First-principles data

Calculations on LaNi2B2 in C2/c with r²SCAN yield a r2SCAN square-wire resistivity ρ (w = 8 nm, T = 300 K, any SOC correction included) of 69.5 μΩ·cm, an electron Drude lifetime τ_D at T = 300 K from r2SCAN, with spin–orbit correction if any of 9.5 fs, a Ziman resistivity ρ_e-ph at T = 77 K (r²SCAN plus SOC correction, if any) of 6.96 μΩ·cm, a plasma energy ħω_p calculated with r2SCAN, including any SOC shift of 3.04 eV, a relative increase in electron-phonon resistivity with temperature at 300 K in r²SCAN (spin-orbit correction included, if any) of 0.413 % per K and a maximum-to-minimum directional resistivity ratio of 1.49.
With r²SCAN, we obtain for Cu2 Ni4 P6 Sr3 in Immm a bulk modulus B of 85 GPa.